Calculated properties

When the ligand transfer F* + Sn(acac)2 → acac* + SnF(acac), which hands acac to a top In atom (originally bonded to 3 O and 3 F) on In2O3(111) (bixbyite, Ia-3, fluorinated surface, 3.4 F/nm²) (cell area 1.78 nm²) is calculated with r²SCAN+rVV10 (remark: the product has a lower form), the d_O-In (new bond, product) is 2.23 Å.

When the reaction H2O(g) → OH* + H* (dissociative adsorption; OH goes to the In atom and H to the N atom) at two bonded surface atoms (bare In and bare N) on clean InN(10-10) surface (surface supercell of 1.61 nm²) is calculated with r²SCAN+rVV10, the formed O-In bond length in the final state (FS) is 2.01 Å and the formed H-N bond length in the final state (FS) is 1.02 Å.